Relaxed structures from a DFT study of these cases:
- an O vacancy with 2 N in place of 2 O beside it near the interface of amorphous La2O3 on amorphous SiO2
- an O vacancy near the interface of amorphous La2O3 on amorphous SiO2

They can include metastable forms and reference structures, such as a clean host or a free molecule. Learned potentials proposed many of the starting structures, and made any amorphous part.

A periodic cell (La36N2O121Si35, charge -4), relaxed in r2SCAN:
194
Lattice="11 0 0 0 11 0 0 0 26.0342" pbc="T T T"
Si 1.317 3.965 0
O 4.565 5.77 0.071
La 4.925 10.552 0.189
O 1 8.237 0.288
O 5.847 8.024 0.421
La 1.499 0.905 0.55
O 7.516 10.835 0.68
O 10.082 0.461 0.807
La 8.749 3.06 0.828
O 2.679 3.469 0.765
O 0.121 3.338 0.894
La 10.383 6.506 0.899
O 3.021 10.158 1.159
La 2.897 7.238 1.422
O 6.32 3.512 1.528
O 8.896 5.025 2.251
O 1.036 6.214 2.519
O 9.585 8.33 2.524
La 7.285 9.021 2.55
O 5.452 10.494 2.616
La 6.506 5.509 2.725
O 1.322 0.894 2.923
O 8.566 2.025 2.881
O 4.14 5.818 2.958
La 6.25 1.712 3.224
La 10.089 0.048 3.294
La 2.688 3.969 3.262
O 2.773 8.354 3.478
La 3.233 10.649 3.499
O 6.399 7.553 4.125
La 0.191 7.583 4.21
La 9.524 3.907 4.311
O 3.755 2.259 4.356
O 6.872 4.178 4.463
O 8.077 10.164 4.501
O 0.927 3.797 4.742
O 0.334 9.818 4.905
O 10.2 1.646 5.037
La 4.011 7.178 5.042
O 6.406 1.558 5.532
La 1.43 1.607 5.609
O 3.507 4.996 5.608
O 9.948 5.851 5.628
La 5.282 3.505 6.127
O 1.733 7.383 6.066
La 7.395 8.523 6.158
O 2.94 10.741 6.201
La 8.43 0.967 6.364
La 1.347 5.163 6.73
O 5.234 8.227 6.95
La 1.201 9.442 7.107
O 8.798 3.056 7.531
O 1.545 2.806 7.594
O 7.255 10.364 7.637
La 8.732 5.597 7.812
O 10.546 0.224 7.896
O 6.291 4.845 7.922
O 8.848 7.954 7.88
La 4.769 10.524 7.857
O 5.024 1.993 8.209
O 10.86 5.152 8.577
O 2.841 9.077 8.626
O 2.798 5.452 8.804
La 10.624 2.577 9.081
La 4.505 7.079 9.118
La 7.005 2.957 9.202
La 3.205 3.063 9.264
La 9.141 9.884 9.256
O 5.071 9.408 9.992
O 8.763 1.369 10.081
O 8.466 4.67 10.051
La 1.056 5.899 10.442
O 2.546 1.114 10.478
O 10.996 8.834 10.472
O 1.197 3.602 10.604
La 2.415 9.728 10.835
O 5.907 6.717 11.132
O 2.997 7.279 11.089
O 4.131 3.932 11.433
O 6.611 2.858 11.546
O 8.28 9.838 11.498
La 6.127 9.001 11.885
La 7.819 5.318 12.058
La 8.32 1.184 12.274
La 2.206 2.36 12.437
Si 5.303 3.297 12.441
O 10.618 6.248 12.631
O 10.991 1.49 12.723
La 10.081 8.718 12.654
La 4.106 6.134 12.767
O 1.286 9.318 13.013
O 5.85 4.625 13.249
O 1.86 4.964 13.182
N 3.607 10.56 13.186
N 4.529 2.147 13.347
O 8.802 3.418 13.276
Si 5.052 0.525 13.39
O 8.048 7.497 13.383
Si 0.537 5.626 13.816
O 5.559 7.647 14.035
O 9.693 10.691 14.025
Si 2.266 10.076 14.05
Si 10.804 0.835 14.195
Si 7.042 7.676 14.639
O 1.3 0.311 14.715
Si 9.486 3.503 14.713
O 10.667 4.624 14.769
O 0.984 6.853 14.871
O 5.666 0.273 14.986
O 10.164 2.069 15.144
O 2.6 8.937 15.231
O 7.317 9.133 15.342
O 3.498 6.324 15.435
Si 2.258 7.435 15.665
O 8.289 3.989 15.768
O 7.415 6.541 15.774
Si 6.585 10.437 15.959
O 5.634 4.724 16.256
Si 7.245 5.066 16.39
O 7.755 0.39 16.61
Si 4.23 5.425 16.61
O 3.111 4.337 17.066
O 5.64 9.918 17.178
O 2.098 7.474 17.294
O 0.996 2.834 17.722
O 4.463 6.465 17.845
Si 8.275 1.065 17.958
O 9.884 1.293 18.01
O 7.581 5.076 18.004
Si 2.404 3.458 18.21
O 7.549 2.484 18.271
Si 3.279 7.433 18.405
O 3.44 2.276 18.585
Si 10.746 2.482 18.693
Si 5.22 9.746 18.694
O 3.875 8.871 18.778
O 9.763 3.764 18.875
Si 8.137 3.858 18.908
O 7.923 0.136 19.217
O 4.889 0.183 19.379
O 1.975 4.333 19.522
O 6.451 9.013 19.492
Si 3.794 1.277 19.807
O 2.689 6.818 19.753
Si 7.668 9.87 20.142
O 0.314 2.071 20.158
O 2.447 0.518 20.28
O 9.086 9.104 20.338
O 7.672 4.003 20.449
Si 2.498 5.452 20.567
O 4.399 2.203 20.989
Si 1.098 0.978 21.069
O 3.912 4.869 21.094
O 0.408 8.152 21.219
O 0.087 10.735 21.167
Si 10.324 9.339 21.386
O 7.093 10.41 21.544
O 1.507 5.864 21.792
Si 4.405 3.551 21.886
Si 7.475 3.771 22.036
O 2.971 7.963 22.23
Si 1.419 7.436 22.282
O 5.894 3.836 22.388
O 1.586 1.588 22.474
O 8.01 2.306 22.509
O 8.18 4.966 22.839
O 9.648 9.383 22.832
O 4.842 9.64 22.877
Si 6.37 10.146 22.942
O 3.455 3.345 23.168
Si 3.963 8.379 23.439
O 6.336 0.566 23.722
O 0.891 7.82 23.745
Si 2.402 2.205 23.753
O 7.226 9.057 23.767
Si 7.582 1.633 23.948
O 4.987 7.247 23.928
O 9.007 7.121 24.001
Si 8.798 8.702 24.003
Si 8.336 5.66 24.304
O 8.817 0.778 24.565
O 1.301 3.007 24.637
O 3.303 1.305 24.726
O 3.088 8.796 24.737
O 0.981 10.414 24.74
Si 1.394 8.909 24.929
O 7.087 2.748 24.95
O 6.908 5.94 25.021
O 9.279 4.906 25.313
Si 5.578 6.804 25.417
O 9.232 9.288 25.436
La 4.868 3.352 25.829
O 1.292 5.53 25.798
Si 8.923 10.834 25.938

A periodic cell (La36N2O121Si35, charge -3, net moment 1 μB), relaxed in r2SCAN:
194
Lattice="11 0 0 0 11 0 0 0 26.0342" pbc="T T T"
Si 1.365 3.92 0.045
O 4.617 5.684 0.072
La 4.87 10.473 0.198
O 5.772 8.005 0.388
O 0.972 8.194 0.373
La 1.374 0.888 0.519
O 7.452 10.784 0.671
O 10.01 0.428 0.82
La 8.725 3.034 0.801
O 2.699 3.343 0.825
O 0.115 3.331 0.886
La 10.349 6.443 0.927
O 2.949 10.372 1.187
La 2.858 7.03 1.425
O 6.271 3.39 1.531
O 8.826 4.994 2.213
O 9.517 8.244 2.525
La 7.235 8.968 2.533
O 0.958 6.104 2.586
O 5.35 10.468 2.564
La 6.452 5.408 2.72
O 8.593 2.035 2.843
O 1.288 0.977 2.939
O 4.082 5.688 2.962
La 10.039 0.051 3.309
La 6.274 1.586 3.279
La 2.615 3.791 3.351
O 2.771 8.282 3.43
La 3.068 10.618 3.573
O 4.028 2.191 4.066
O 6.351 7.496 4.09
La 0.168 7.566 4.198
La 9.49 3.885 4.303
O 7.983 10.183 4.428
O 6.937 4.173 4.504
O 0.407 9.835 4.842
O 0.882 3.626 4.883
La 3.988 7.09 5.006
O 10.035 1.593 5.059
O 6.406 1.534 5.59
O 3.47 4.86 5.592
O 9.971 5.83 5.623
La 1.132 1.475 5.916
O 1.752 7.319 6.02
La 5.315 3.499 6.125
La 7.346 8.55 6.129
O 2.881 10.768 6.21
La 8.393 0.998 6.51
La 1.321 5.116 6.741
O 5.194 8.223 6.905
La 1.202 9.31 7.122
O 8.768 3.129 7.524
O 10.599 0.148 7.731
O 7.209 10.325 7.664
O 1.402 2.833 7.763
La 8.726 5.633 7.782
O 8.873 7.99 7.799
La 4.746 10.534 7.848
O 6.269 4.913 7.953
O 4.981 2.033 8.195
O 10.852 5.276 8.602
O 2.837 9.119 8.623
O 2.812 5.508 8.788
La 4.57 7.053 9.108
La 6.959 2.992 9.209
La 9.196 9.871 9.232
La 10.524 2.85 9.308
La 3.168 3.107 9.307
O 8.725 1.366 10.027
O 5.056 9.425 9.993
O 8.574 4.579 10.05
La 1.095 6.087 10.428
O 0.024 8.74 10.421
O 2.575 1.187 10.561
O 1.203 3.745 10.68
La 2.532 9.796 10.849
O 6.003 6.719 11.09
O 3.081 7.321 11.096
O 4.153 3.985 11.442
O 6.63 2.906 11.537
O 8.334 9.834 11.461
La 6.172 8.998 11.863
La 7.856 5.328 12.049
La 8.298 1.178 12.254
Si 5.324 3.335 12.441
La 2.211 2.457 12.502
O 10.7 6.285 12.628
La 10.13 8.732 12.646
O 10.994 1.522 12.665
La 4.137 6.165 12.797
O 1.35 9.361 12.971
O 8.817 3.424 13.248
O 5.885 4.657 13.249
N 3.704 10.537 13.228
Si 5.114 0.557 13.311
N 4.553 2.169 13.33
O 1.929 4.994 13.265
O 8.104 7.52 13.37
Si 0.578 5.654 13.84
O 5.616 7.673 14.005
Si 2.313 10.103 14.043
O 9.723 10.71 13.985
Si 10.826 0.865 14.141
O 1.34 0.368 14.644
Si 7.094 7.684 14.63
Si 9.498 3.514 14.69
O 10.671 4.643 14.746
O 5.975 0.362 14.813
O 0.995 6.879 14.906
O 10.19 2.083 15.106
O 2.578 8.979 15.249
O 3.533 6.388 15.448
O 7.363 9.111 15.385
O 8.298 3.982 15.743
O 7.454 6.528 15.735
Si 2.27 7.472 15.694
Si 6.644 10.457 15.924
O 5.647 4.748 16.247
Si 7.265 5.067 16.372
Si 4.247 5.452 16.611
O 7.782 0.294 16.756
O 3.115 4.362 17.026
O 5.484 10.031 16.993
O 2.124 7.496 17.323
O 1.002 2.87 17.715
O 4.478 6.458 17.872
Si 8.302 1.089 18.034
O 9.912 1.314 18.03
O 7.612 5.103 17.981
O 7.571 2.524 18.224
Si 2.406 3.509 18.19
Si 3.314 7.455 18.426
Si 5.225 9.821 18.548
O 3.44 2.334 18.59
Si 10.769 2.509 18.704
O 3.93 8.894 18.753
O 9.78 3.785 18.895
Si 8.155 3.884 18.892
O 6.555 9.131 19.213
O 4.904 0.232 19.292
O 7.98 0.311 19.408
O 1.976 4.416 19.479
Si 3.809 1.303 19.776
O 2.744 6.876 19.802
Si 7.662 9.912 20.102
O 0.359 2.099 20.165
O 2.475 0.53 20.27
O 9.078 9.145 20.324
O 7.665 4.012 20.427
Si 2.503 5.487 20.568
O 4.423 2.199 20.98
Si 1.125 0.984 21.062
O 3.89 4.858 21.112
O 0.106 10.746 21.164
O 0.363 8.158 21.272
Si 10.303 9.372 21.386
O 6.923 10.228 21.495
O 1.497 5.876 21.791
Si 4.418 3.542 21.88
Si 7.484 3.768 22.011
Si 1.373 7.43 22.321
O 2.912 7.998 22.292
O 5.906 3.844 22.379
O 1.606 1.575 22.483
O 8.022 2.3 22.483
O 8.194 4.956 22.821
O 9.6 9.437 22.825
Si 6.318 10.107 22.958
O 4.778 9.642 23.053
O 3.501 3.311 23.187
Si 3.908 8.34 23.511
O 6.34 0.565 23.661
Si 2.425 2.187 23.758
O 0.855 7.751 23.809
O 7.196 9.046 23.796
Si 7.576 1.626 23.912
O 9.008 7.127 23.944
O 4.936 7.178 23.923
Si 8.778 8.704 23.986
Si 8.356 5.665 24.272
O 8.786 0.77 24.579
O 3.293 1.271 24.746
O 1.342 3.014 24.652
O 0.956 10.337 24.765
O 7.077 2.75 24.91
O 3.058 8.694 24.851
O 6.935 5.956 25.008
Si 1.356 8.835 24.996
O 9.297 4.913 25.29
Si 5.572 6.763 25.397
O 9.205 9.266 25.433
La 4.882 3.306 25.79
O 1.404 5.494 25.897
Si 8.862 10.802 25.935

A periodic cell (La36N2O121Si35, charge -2), relaxed in r2SCAN:
194
Lattice="11 0 0 0 11 0 0 0 26.0342" pbc="T T T"
Si 1.376 3.871 0.048
La 4.879 10.419 0.13
O 5.725 8.066 0.266
O 0.978 8.173 0.35
La 1.317 0.851 0.487
O 7.394 10.804 0.579
O 9.964 0.398 0.823
La 8.719 2.978 0.777
O 2.727 3.309 0.824
O 0.12 3.267 0.87
La 10.332 6.418 0.906
O 2.986 10.451 1.131
La 2.831 6.979 1.424
O 6.12 3.23 1.506
O 8.788 4.945 2.171
O 5.355 10.512 2.441
O 9.483 8.202 2.503
La 7.228 8.93 2.473
O 0.921 6.078 2.572
O 8.61 2.024 2.822
La 6.448 5.306 2.754
O 1.26 0.915 2.903
O 4.084 5.636 2.924
La 10.03 0.022 3.321
La 6.354 1.489 3.42
La 2.66 3.718 3.37
O 2.823 8.272 3.387
La 3.074 10.628 3.552
O 4.032 2.05 3.993
O 6.366 7.438 4.02
La 0.132 7.517 4.207
La 9.549 3.846 4.274
O 7.879 10.225 4.306
O 6.949 4.054 4.497
O 0.91 3.568 4.886
O 0.338 9.771 4.855
La 3.996 7.066 4.98
O 10.004 1.571 5.073
O 3.507 4.803 5.56
O 9.984 5.783 5.597
O 6.384 1.475 5.703
La 1.108 1.429 5.981
O 1.769 7.276 5.978
La 7.355 8.572 6.089
La 5.347 3.497 6.198
O 2.857 10.744 6.175
La 8.431 1.024 6.614
La 1.351 5.078 6.747
O 5.214 8.224 6.84
La 1.212 9.249 7.122
O 8.78 3.142 7.545
O 10.619 0.112 7.71
O 8.899 7.987 7.723
O 7.228 10.295 7.656
O 1.395 2.821 7.792
La 8.749 5.629 7.777
La 4.769 10.537 7.82
O 6.287 4.915 7.939
O 4.99 2.038 8.227
O 10.877 5.292 8.592
O 2.862 9.128 8.599
O 2.839 5.51 8.759
La 4.6 7.054 9.107
La 9.216 9.827 9.23
La 6.971 2.999 9.256
La 3.174 3.108 9.339
La 10.535 2.888 9.379
O 8.723 1.362 10.005
O 5.086 9.419 9.963
O 8.603 4.577 10.058
La 1.118 6.128 10.421
O 0.032 8.684 10.386
O 2.582 1.199 10.585
O 1.224 3.775 10.699
La 2.587 9.817 10.839
O 6.035 6.719 11.074
O 3.117 7.327 11.073
O 4.182 3.988 11.448
O 8.367 9.82 11.449
O 6.66 2.915 11.563
La 6.198 8.992 11.855
La 7.886 5.329 12.073
La 8.311 1.159 12.261
La 2.227 2.476 12.534
Si 5.345 3.341 12.458
O 0.012 1.52 12.641
O 10.727 6.278 12.616
La 10.162 8.722 12.647
La 4.161 6.175 12.798
O 1.389 9.362 12.935
O 8.849 3.412 13.234
N 3.752 10.516 13.213
Si 5.145 0.558 13.267
N 4.573 2.166 13.336
O 5.902 4.666 13.261
O 1.963 4.999 13.262
O 8.131 7.528 13.359
Si 0.605 5.65 13.833
O 5.649 7.68 13.993
Si 2.35 10.095 14.02
O 9.755 10.701 13.966
Si 10.856 0.859 14.118
O 1.379 0.369 14.606
Si 7.125 7.682 14.626
O 6.096 0.348 14.721
Si 9.527 3.502 14.679
O 10.7 4.632 14.73
O 1.014 6.88 14.891
O 10.225 2.071 15.089
O 2.601 8.971 15.225
O 3.558 6.383 15.433
O 7.402 9.093 15.404
O 8.325 3.967 15.728
O 7.485 6.508 15.707
Si 2.293 7.466 15.68
Si 6.698 10.466 15.892
O 5.675 4.739 16.239
Si 7.293 5.054 16.358
Si 4.271 5.44 16.595
O 7.828 0.299 16.74
O 5.494 10.095 16.934
O 3.136 4.347 16.996
O 2.144 7.489 17.306
O 1.018 2.864 17.719
O 4.496 6.444 17.858
Si 8.332 1.095 18.024
O 9.943 1.31 18.048
O 7.654 5.105 17.963
O 7.601 2.531 18.203
Si 2.425 3.51 18.171
Si 3.343 7.456 18.401
Si 5.248 9.841 18.487
O 3.458 2.341 18.589
Si 10.798 2.505 18.725
O 3.962 8.902 18.692
O 9.805 3.776 18.927
Si 8.181 3.887 18.881
O 6.585 9.142 19.13
O 4.929 0.235 19.266
O 7.988 0.328 19.401
O 1.997 4.438 19.445
Si 3.833 1.298 19.761
O 2.784 6.895 19.791
Si 7.671 9.91 20.053
O 0.404 2.095 20.184
O 2.506 0.512 20.259
O 9.09 9.154 20.29
O 7.655 4.022 20.408
Si 2.53 5.498 20.537
O 4.444 2.188 20.975
Si 1.165 0.961 21.063
O 3.907 4.854 21.09
O 0.348 8.137 21.246
O 0.133 10.733 21.168
Si 10.308 9.367 21.358
O 6.907 10.185 21.443
O 1.527 5.876 21.767
Si 4.43 3.54 21.858
Si 7.484 3.783 21.988
O 2.892 8.046 22.248
Si 1.372 7.427 22.284
O 5.91 3.851 22.383
O 1.673 1.514 22.5
O 8.029 2.322 22.475
O 8.192 4.973 22.801
O 9.603 9.413 22.801
Si 6.328 10.084 22.913
O 4.779 9.655 23.051
O 3.513 3.316 23.174
Si 3.899 8.348 23.458
O 6.372 0.538 23.619
O 7.195 9.007 23.747
Si 2.479 2.162 23.759
O 4.926 7.164 23.826
O 0.869 7.723 23.786
Si 7.573 1.628 23.885
O 9.023 7.111 23.986
Si 8.778 8.688 23.961
Si 8.347 5.652 24.262
O 8.805 0.809 24.565
O 1.376 2.958 24.659
O 0.973 10.31 24.739
O 3.392 1.301 24.773
O 3.076 8.675 24.83
O 7.022 2.716 24.903
O 6.907 5.944 24.981
Si 1.367 8.804 24.969
O 9.258 4.872 25.287
Si 5.553 6.796 25.307
O 9.183 9.275 25.406
La 4.873 3.444 25.722
O 1.399 5.444 25.897
Si 8.832 10.806 25.896
O 4.588 5.731 26.031

A periodic cell (La36N2O121Si35, charge +4), relaxed in r2SCAN:
194
Lattice="11 0 0 0 11 0 0 0 26.0342" pbc="T T T"
Si 1.452 3.823 0.083
O 4.663 5.811 0.2
O 0.898 8.114 0.343
O 5.769 8.155 0.288
La 1.343 0.776 0.444
O 7.394 10.905 0.578
La 8.692 2.948 0.698
La 10.475 6.176 0.707
O 9.958 0.467 0.83
O 2.776 3.227 0.868
O 0.123 3.456 0.945
O 3.034 10.366 1.115
La 2.857 7.155 1.39
O 6.088 3.307 1.523
O 8.794 5.042 2.117
La 7.178 9.073 2.391
O 5.395 10.634 2.451
O 0.953 6.118 2.582
La 6.462 5.371 2.678
O 8.604 2.093 2.85
O 9.467 8.692 2.945
O 1.293 0.874 2.975
O 4.109 5.798 2.994
La 10.043 0.1 3.298
La 2.753 3.914 3.276
La 6.354 1.634 3.356
O 2.7 8.345 3.458
La 3.201 10.648 3.454
O 6.404 7.548 3.979
O 3.939 2.157 4.146
La 9.683 3.99 4.12
La 0.262 7.634 4.202
O 7.838 10.467 4.404
O 6.916 4.022 4.485
O 1.036 3.758 4.809
La 4.082 7.207 4.981
O 10.149 1.76 5.061
O 0.333 9.882 5.127
O 10.031 5.829 5.622
O 6.183 1.297 5.748
La 1.322 1.571 5.694
O 3.635 4.973 5.664
La 7.539 8.544 5.996
La 5.404 3.602 6.221
O 1.816 7.437 6.157
O 2.992 10.736 6.186
La 8.496 1.089 6.451
La 1.422 5.157 6.767
O 5.414 8.223 6.813
La 1.32 9.46 7.112
La 5.035 10.753 7.447
O 8.64 3.109 7.635
O 7.413 10.368 7.61
O 1.544 2.804 7.658
O 10.592 0.291 7.821
La 8.801 5.638 7.832
O 8.925 7.973 7.801
O 6.193 5.008 8.047
O 5.089 2.061 8.235
O 10.91 5.194 8.616
O 3.477 9.209 8.846
O 2.908 5.407 8.851
La 4.754 6.836 8.962
La 10.6 2.685 9.137
La 9.234 9.888 9.205
La 3.19 2.942 9.347
La 7.009 2.988 9.395
O 4.659 9.468 9.71
O 8.826 1.399 10.101
O 8.489 4.646 10.123
La 1.199 5.939 10.497
O 0.185 8.928 10.462
O 2.529 1.113 10.738
O 1.187 3.621 10.662
O 6.151 6.879 10.982
La 2.359 9.788 11.007
O 3.169 7.3 11.179
O 8.235 9.822 11.431
O 4.157 3.789 11.473
O 6.429 2.297 11.684
La 6.178 8.87 11.816
La 8.07 5.42 12.17
La 8.496 1.167 12.322
Si 5.335 3.207 12.483
La 2.031 2.532 12.56
O 10.574 6.282 12.645
La 10.104 8.745 12.694
O 0.012 1.386 12.843
La 4.137 6.087 12.853
O 6.024 4.582 13.027
O 1.859 5.073 13.068
O 1.332 9.367 13.107
O 8.858 3.392 13.21
O 8.015 7.668 13.311
N 3.582 10.679 13.624
N 4.467 2.345 13.665
Si 0.531 5.645 13.814
O 5.576 7.76 13.903
Si 4.701 0.787 14.051
O 9.646 10.627 14.06
Si 10.749 0.77 14.344
Si 2.163 10.046 14.317
O 6.177 0.301 14.547
Si 7.035 7.729 14.623
Si 9.482 3.476 14.7
O 10.752 4.502 14.661
O 1.187 0.234 14.95
O 0.956 6.826 14.882
O 10.053 2.017 15.175
O 3.502 6.293 15.391
O 2.541 8.867 15.372
O 7.317 9.104 15.44
O 7.395 6.497 15.598
O 8.285 4.022 15.666
Si 2.226 7.332 15.752
Si 6.72 10.508 15.928
O 5.635 4.699 16.127
Si 7.23 5.065 16.337
Si 4.226 5.345 16.581
O 7.822 0.384 16.702
O 5.404 10.326 16.845
O 3.105 4.236 16.928
O 2.088 7.275 17.358
O 0.945 2.876 17.735
O 4.483 6.351 17.819
O 7.59 5.135 17.921
Si 8.278 1.137 18.07
O 9.883 1.328 18.121
O 7.542 2.573 18.187
Si 2.365 3.504 18.174
Si 3.353 7.383 18.393
O 3.931 8.871 18.445
Si 5.17 9.882 18.398
O 3.383 2.346 18.647
Si 10.739 2.545 18.773
O 9.733 3.815 18.939
Si 8.114 3.931 18.881
O 6.542 9.175 18.945
O 4.81 0.198 19.261
O 7.854 0.338 19.4
O 1.972 4.542 19.361
Si 3.738 1.27 19.797
O 2.918 6.922 19.853
Si 7.584 9.873 19.988
O 0.368 2.167 20.229
O 2.405 0.493 20.283
O 9.021 9.169 20.263
O 7.551 4.075 20.392
Si 2.517 5.511 20.526
O 4.378 2.114 21.035
Si 1.075 0.979 21.082
O 3.826 4.775 21.118
O 0.349 8.208 21.219
O 10.995 10.796 21.188
Si 10.243 9.383 21.329
O 6.742 9.992 21.366
O 1.487 5.91 21.725
Si 4.376 3.484 21.883
Si 7.414 3.841 21.973
Si 1.343 7.451 22.245
O 2.876 8.052 22.293
O 5.849 3.823 22.426
O 1.612 1.491 22.536
O 8.022 2.41 22.486
O 8.077 5.075 22.776
O 9.566 9.346 22.796
Si 6.318 10.001 22.886
O 3.494 3.27 23.245
O 4.77 9.631 23.23
O 6.445 0.478 23.544
Si 3.87 8.298 23.516
O 7.184 8.936 23.747
Si 7.565 1.637 23.84
Si 2.452 2.103 23.768
O 0.819 7.696 23.767
O 4.888 7.112 23.919
Si 8.769 8.667 23.991
O 9.042 7.094 24.185
Si 8.304 5.641 24.262
O 8.829 0.9 24.576
O 3.361 1.212 24.784
O 1.369 2.864 24.75
O 0.936 10.268 24.786
O 6.938 2.641 24.922
O 3.019 8.605 24.89
Si 1.312 8.744 24.949
O 6.896 5.91 25.072
O 9.223 4.746 25.203
Si 5.583 6.838 25.382
O 9.151 9.333 25.421
La 4.886 3.562 25.614
O 1.582 5.399 25.895
Si 8.833 10.869 25.873
La 4.881 10.503 25.977

A periodic cell (La36N2O121Si35, charge +2, net moment 2 μB), relaxed in r2SCAN:
194
Lattice="11 0 0 0 11 0 0 0 26.0342" pbc="T T T"
La 4.891 10.455 0.028
Si 1.429 3.853 0.113
O 4.655 5.78 0.121
O 5.782 8.123 0.278
O 0.957 8.134 0.36
La 1.361 0.814 0.514
O 7.428 10.879 0.609
La 8.743 2.969 0.687
O 10 0.431 0.825
La 10.425 6.307 0.812
O 2.767 3.283 0.903
O 0.133 3.383 0.968
O 3.031 10.412 1.156
La 2.855 7.042 1.417
O 6.099 3.246 1.527
O 8.769 5.035 2.125
La 7.242 8.967 2.404
O 5.4 10.556 2.411
O 0.953 6.036 2.605
O 9.531 8.495 2.716
O 8.668 2.063 2.767
La 6.469 5.276 2.777
O 4.104 5.697 2.985
O 1.339 0.862 3.058
La 10.03 -0.001 3.306
La 6.451 1.51 3.286
La 2.73 3.821 3.375
O 2.748 8.305 3.447
La 3.214 10.607 3.526
O 6.413 7.471 4.006
La 9.689 3.928 4.11
O 4.168 2.141 4.223
La 0.179 7.56 4.201
O 7.849 10.433 4.311
O 7.006 3.891 4.538
O 0.998 3.619 4.85
O 9.991 1.688 5.047
La 4.04 7.139 4.993
O 0.208 9.788 5.116
O 5.837 1.19 5.624
O 3.574 4.892 5.625
O 10.029 5.78 5.612
La 1.105 1.433 5.844
La 7.45 8.63 6.004
O 1.792 7.356 6.097
La 5.358 3.568 6.23
O 2.846 10.707 6.204
La 8.316 1.167 6.427
La 1.37 5.098 6.748
O 5.313 8.284 6.805
La 1.236 9.297 7.144
O 8.551 3.144 7.634
O 7.295 10.433 7.57
La 4.83 10.636 7.611
O 10.435 0.431 7.734
O 1.48 2.791 7.705
La 8.749 5.673 7.799
O 8.881 8.034 7.757
O 6.157 5.038 8.05
O 5.087 2.073 8.239
O 10.856 5.211 8.595
O 3.06 9.109 8.658
O 2.854 5.424 8.835
La 4.654 6.944 9.029
La 10.524 2.738 9.146
La 9.168 9.976 9.165
La 3.174 2.982 9.321
La 6.929 3.08 9.421
O 4.894 9.484 9.916
O 8.776 1.433 10.1
O 8.47 4.698 10.138
O 0.136 9.007 10.366
La 1.175 5.939 10.464
O 2.572 1.136 10.689
O 1.176 3.632 10.65
La 2.436 9.787 10.888
O 6.077 6.868 11.069
O 3.14 7.273 11.129
O 8.255 9.859 11.412
O 4.186 3.807 11.467
O 6.435 2.309 11.714
La 6.167 8.938 11.837
La 8.048 5.457 12.174
La 8.484 1.184 12.307
La 2.069 2.515 12.519
Si 5.333 3.211 12.513
O 10.599 6.3 12.631
La 10.139 8.777 12.599
O 0.01 1.402 12.782
La 4.177 6.106 12.804
O 1.372 9.338 13.027
O 6.029 4.583 13.062
O 1.883 5.071 13.062
O 8.862 3.414 13.209
O 8.074 7.697 13.328
N 3.647 10.616 13.538
N 4.452 2.334 13.661
Si 0.556 5.654 13.792
O 5.618 7.734 13.946
Si 4.705 0.77 13.985
O 9.683 10.626 14.035
Si 2.216 10.031 14.218
Si 10.786 0.773 14.279
O 6.193 0.294 14.513
Si 7.086 7.739 14.626
Si 9.513 3.481 14.683
O 10.767 4.522 14.653
O 1.246 0.245 14.844
O 0.981 6.818 14.881
O 10.107 2.021 15.138
O 2.547 8.878 15.33
O 3.532 6.307 15.384
O 7.344 9.112 15.466
O 7.474 6.506 15.605
O 8.33 4.01 15.688
Si 2.252 7.348 15.724
Si 6.741 10.531 15.896
O 5.681 4.726 16.138
Si 7.282 5.077 16.333
Si 4.268 5.378 16.567
O 7.847 0.421 16.664
O 3.152 4.27 16.945
O 5.444 10.364 16.85
O 2.122 7.307 17.338
O 0.982 2.908 17.735
O 4.522 6.391 17.807
O 7.63 5.152 17.926
Si 8.312 1.159 18.032
O 9.918 1.354 18.1
O 7.575 2.592 18.178
Si 2.402 3.536 18.177
Si 3.382 7.414 18.373
O 3.956 8.905 18.439
Si 5.2 9.912 18.393
O 3.409 2.368 18.65
Si 10.774 2.565 18.765
O 9.767 3.831 18.941
Si 8.147 3.945 18.88
O 6.558 9.195 18.964
O 4.839 0.224 19.265
O 7.893 0.354 19.359
O 2.002 4.564 19.373
Si 3.77 1.299 19.802
O 2.946 6.948 19.835
Si 7.611 9.909 19.985
O 0.401 2.186 20.222
O 2.441 0.52 20.296
O 9.047 9.198 20.259
O 7.588 4.074 20.394
Si 2.547 5.547 20.529
O 4.409 2.15 21.032
Si 1.109 1.008 21.093
O 3.854 4.811 21.124
O 0.36 8.232 21.229
O 0.03 10.822 21.174
Si 10.266 9.417 21.331
O 6.787 10.072 21.366
O 1.511 5.949 21.721
Si 4.401 3.515 21.892
Si 7.449 3.83 21.977
Si 1.362 7.487 22.262
O 2.894 8.081 22.283
O 5.882 3.846 22.413
O 1.634 1.523 22.547
O 8.04 2.386 22.474
O 8.143 5.038 22.785
O 9.58 9.413 22.789
Si 6.328 10.048 22.882
O 3.51 3.297 23.241
O 4.781 9.66 23.173
Si 3.896 8.331 23.504
O 6.438 0.515 23.558
O 7.196 8.978 23.728
Si 2.468 2.136 23.794
O 0.85 7.749 23.778
Si 7.583 1.647 23.852
O 4.918 7.143 23.884
Si 8.78 8.696 23.965
O 9.053 7.123 24.076
Si 8.349 5.665 24.255
O 8.831 0.886 24.587
O 3.389 1.266 24.811
O 1.386 2.907 24.76
O 0.986 10.309 24.812
O 6.983 2.689 24.905
O 3.064 8.639 24.884
O 6.928 5.936 25.031
Si 1.356 8.787 24.979
O 9.281 4.835 25.236
Si 5.594 6.824 25.352
O 9.168 9.32 25.406
La 4.887 3.51 25.664
O 1.504 5.427 25.92
Si 8.857 10.853 25.89
